{"compound": "Ba₂Pd₂TeSe", "space_group": "C2/m, #12", "method": "r2SCAN+SOC", "remark": "doubtful: it includes the strain energy of another functional's geometry", "enthalpy of mixing ΔH_mix from the P63/mmc end members BaPdTe and BaPdSe [meV/atom]": 9.356}